First-principles data

Calculations on Na2Sn(OH)6 (R-3) with r2SCAN+rVV10 yield an elastic modulus c11 of 84.2 GPa, an elastic modulus c12 of 26.9 GPa, an elastic modulus c13 of 11.6 GPa, an elastic modulus c33 of 68.5 GPa, an elastic modulus c44 of 17.4 GPa and an elastic modulus c14 of 0.1 GPa.
With DFT (r2SCAN), we obtain for V12PtGa3 (Pmmm) an elastic modulus c44 of 65.6 GPa, an elastic modulus c55 of 59.1 GPa and an elastic modulus c66 of 63.2 GPa.
With DFT (r2SCAN), we obtain for Ca2Cu2Zn (C2/c) an elastic modulus c44 of 20.5 GPa, an elastic modulus c55 of 33.8 GPa, an elastic modulus c66 of 15.2 GPa, an elastic modulus c15 of -8.1 GPa, an elastic modulus c25 of 3.5 GPa and an elastic modulus c35 of -5.2 GPa.
Calculations on Ca3Cu2Ge4 (C2/m) with DFT (r2SCAN) yield an elastic modulus c44 of 43.5 GPa, an elastic modulus c55 of 32.3 GPa, an elastic modulus c66 of 58.9 GPa, an elastic modulus c15 of -0.7 GPa, an elastic modulus c25 of 0.1 GPa and an elastic modulus c35 of -5.6 GPa.
Calculations on Bi2Pd2O7 (Fd-3m) with DFT (r2SCAN) yield an elastic modulus c11 of 277 GPa, an elastic modulus c12 of 140 GPa and an elastic modulus c44 of 85.0 GPa.
Calculations on Ag2Cu(SeO3)2 (C2/m) with r2SCAN+rVV10 yield an elastic modulus c11 of 98.1 GPa, an elastic modulus c12 of 37.4 GPa, an elastic modulus c13 of 30.3 GPa, an elastic modulus c22 of 155 GPa, an elastic modulus c23 of 20.9 GPa and an elastic modulus c33 of 45.1 GPa.
With DFT (r2SCAN), we obtain for Ca3Ag2Sn4 (C2/m) an elastic modulus c11 of 63.6 GPa, an elastic modulus c12 of 47.9 GPa, an elastic modulus c13 of 28.7 GPa, an elastic modulus c22 of 93.7 GPa, an elastic modulus c23 of 21.1 GPa and an elastic modulus c33 of 100 GPa.
With DFT (r2SCAN), we obtain for Sr2In3Ge (Cm) an elastic modulus c11 of 70.1 GPa, an elastic modulus c12 of 27.2 GPa, an elastic modulus c13 of 18.5 GPa, an elastic modulus c22 of 70.3 GPa, an elastic modulus c23 of 37.3 GPa and an elastic modulus c33 of 63.3 GPa.